Calculated properties

Fe6Ti4O15 (P-1)
functional: r²SCAN+U
lowest optical vibration at Γ: 108 cm⁻¹

tetragonal CoSn4 (#125)
functional: r²SCAN+rVV10
remark: the magnetic order is undecided
largest atomic moment: 0.22 μB
magnetisation: 0.02 T
size of the spin polarisation at Fermi level: 4 %
lead of parallel spins over the best other order: 0.1 meV per magnetic atom

cubic Ca2VO4 (#227)
functional: DFT-HSE06
calculated band gap: 2.53 eV

SiTe (R3m)
functional: optB86b-vdW
energy of formation: 0.17 eV/atom

YVO4 (I41/amd), temperature: 300, grain: 20, mass of: Y, mass: 45.0
functional: Boltzmann equation in PET-MAD, on a structure that the potential relaxed and DFT didn't, with Y's mass set to 45
mean lattice thermal conductivity at 300 K by the Boltzmann equation in a learned potential, with one element's mass changed: 11.38 W/(m K)
lattice thermal conductivity in its best direction at 300 K by the Boltzmann equation in a learned potential, with one element's mass changed: 15.98 W/(m K)
lattice thermal conductivity in its worst direction at 300 K by the Boltzmann equation in a learned potential, with one element's mass changed: 9.08 W/(m K)
ratio of the best direction's lattice thermal conductivity to the worst's at 300 K by the Boltzmann equation in a learned potential, with one element's mass changed: 1.76
mean lattice thermal conductivity with one isotope of each element at 300 K by the Boltzmann equation in a learned potential, with one element's mass changed: 11.40 W/(m K)
mean width of the phonons, as a share of their frequency, at 300 K by the Boltzmann equation in a learned potential, with one element's mass changed: 1.55 %

orthorhombic TiVO4 (#65)
functional: r²SCAN+U
remark: without LO-TO splitting
top optical phonon: 815 cm-1

aeschynite-type calcium metatantalate
functional: DFT-r2SCAN
lattice thermal conductivity in its best direction at 300 K by the Boltzmann equation in r2SCAN: 9.80 W/(m K)

tetragonal Tb2Fe3Si5 (#128)
functional: r²SCAN+DMFT at 600 K with a fixed double counting, paramagnetic, from the conductivity under 0.5 eV
plasma energy of the conductivity under 0.5 eV by DMFT: 2.44 eV

rhombohedral CuGeAsSe (#160)
functional: DFT-r2SCAN
remark: without scattering by electrons; metallic, and in good metals electrons carry most of the heat; the lattice part leaves out scattering by electrons, so may be too high
lattice thermal conductivity along a at 300 K by the Boltzmann equation in r2SCAN: 15.36 W/(m K)
lattice thermal conductivity along b at 300 K by the Boltzmann equation in r2SCAN: 15.36 W/(m K)
lattice thermal conductivity along c at 300 K by the Boltzmann equation in r2SCAN: 12.38 W/(m K)
mean lattice thermal conductivity with one isotope of each element at 300 K by the Boltzmann equation in r2SCAN: 14.72 W/(m K)
lattice thermal conductivity in its best direction at 300 K by the Boltzmann equation in r2SCAN: 15.36 W/(m K)

orthorhombic Co3AlSi5 (#44)
functional: DFT-r2SCAN
bulk modulus: 181 GPa

trigonal Mg3SeS2 (#164)
functional: r²SCAN+rVV10
volume: 18.4 Å³/atom

K2NiF4-type Pr2NiO4
functional: r²SCAN+U
remark: 4f moments left out
net moment: 0.00 μB/atom

orthorhombic IrCuAl2 (#67)
functional: phonons alone in r²SCAN, at 300 K
mean free path of electrons at 300 K in r2SCAN: 58.7 nm

monoclinic As4O5Cl2(100) surface (#14)
functional: r²SCAN+rVV10
ionization energy: 6.86 eV

monoclinic Ge(TeO3)2 (#14)
functional: DFT-HSE06
calculated least direct gap: 5.45 eV
calculated band gap with spin-orbit coupling: 5.30 eV

Ca4ZnO5 (I4)
functional: Boltzmann equation in r²SCAN
mean width of the phonons, as a share of their frequency, at 300 K by the Boltzmann equation in r2SCAN: 12.50 %